According to BEEF-vdW (Quantum ESPRESSO), O/Pt(111) (ε = -2.5%) has an E_ads(O) at 1/4 ML of -0.797 eV, an energy of adsorption of additional oxygen from 1/4 up to 1/2 monolayer coverage of -0.136 eV, an E_ads(O) from 1/2 to 1 ML of 0.951 eV and a frequency of the oxygen vibration normal to the surface at 1/4 ML coverage of 460 cm^-1. At the PET-MAD (a learned potential) level, Cu Σ3(111) GB + V_Cu (loose site, 9× cell) shows a segregation energy per defect of -0.00582 eV, a GB energy of 0.406 J/m² and a GB expansion eGB of 0.180 Å. According to r2SCAN (VASP, relaxed, k points: 4, spin orbit: False), the In-on-Si defect in atomic layer 3 (site 1, next to 4 Si atoms) of the Si/amorphous Ti₀.₅₀Si₀.₅₀ junction, sample 3 has an E_seg relative to the bulk of -1.24 eV, a change in electron Schottky barrier height of 0.273 eV and a dopant-induced volume change ΔV of 10.1 Å^3. At the a tunnelling model on r2SCAN (VASP, relaxed) level, B for Si in the film (site 5, with 7 Ti and 1 Si as neighbours) at a contact of amorphous Ti0.50Si0.50 on Si, sample 9 shows a log10 of the specific contact resistivity in Ω·cm² of -8.49. At the PET-MAD (a learned potential) level, the P jump along the 112° Si(IV)-O-Si(IV) linkage at site 1 in amorphous SiO₂ model D shows an E_f (relative to the atom in c-Si) of 3.68 eV and a migration energy barrier of 1.78 eV. According to hybrid DFT (HSE06), Si migration along the O–C–O pathway (C substituted for Si⁴⁺) at the Si(110)/SiO₂ interface (model B, around site 1, Si–O–Si angles of 123° and 124°) has an E_f (relative to the atom in c-Si) of 2.20 eV and an energy change ΔE of the diffusion jump of -0.527 eV. According to LDA (CP2K, unrelaxed, basis: double-ζ polarised), a (202̄1) grain boundary in Ru with a vacancy at the expanded site has an area-specific resistance (ASR) of 0.7518 fΩ m². At the PET-MAD (a learned potential) level, O/Ti(0001) (ε = +2%) shows an E_ads(O) at 1/4 ML of -7.30 eV, an energy of adsorption of additional oxygen from 1/4 up to 1/2 monolayer coverage of -7.17 eV, an E_ads(O) from 1/2 to 1 ML of -6.36 eV and a frequency of the oxygen vibration normal to the surface at 1/4 ML coverage of 490 cm^-1. According to r2SCAN (our DFT code, on a learned potential's structure, coarse mesh), a Σ3(110) twist grain boundary in Cu with S substituted at the loose site has a segregation energy per defect of -0.769 eV. At the PET-MAD (a learned potential) level, the C-doped Cu Σ11(113) grain boundary (interstitial site 1, 3-fold cell) shows a segregation energy per defect of -0.685 eV, a GB energy of -0.00231 J/m² and a GB expansion eGB of 0.216 Å. According to r2SCAN (VASP, relaxed), Se substituting for Si in the film (site 14, 5 Ti and 3 Si neighbors) of the amorphous Ti₀.₅₀Si₀.₅₀/Si contact (wide sample 5) has an E_seg relative to the bulk of -1.46 eV, a change in electron Schottky barrier height of -0.0272 eV and a dopant-induced volume change ΔV of 4.84 Å^3. At the hybrid DFT (HSE06) level, Si hopping along O-Ge(for Si⁴⁺)-CH2(for O) at a Si(111)/SiO2 interface, model A (around 16: Si-O-Si 139° and 152°) shows an E_f (relative to the atom in c-Si) of 3.00 eV and an energy change ΔE of the diffusion jump of 0.526 eV.